Calculations on Rh(hfac)(CO)2* → Rh(hfac)(CO)* + CO* on Rh(211) with 10.1 H atoms nm⁻² preadsorbed (1.78 nm² cell, hfac: hexafluoroacetylacetonate) with rev-vdW-DF2 yield a Rh-C bond length in the transition state (breaking bond) of 2.54 Å, a ν_imag of the transition state (magnitude, slab frozen) of 80 cm^-1, a total net Bader charge of the adsorbed species in the TS geometry of -1.06 e and a zero-point energy contribution to the forward activation barrier of -0.01 eV.